Crystal, Symmetry, Theory, E_f [eV atom⁻¹]
Ga₄PAs₂Sb, "R3m, #160", DFT-PBEsol, -0.2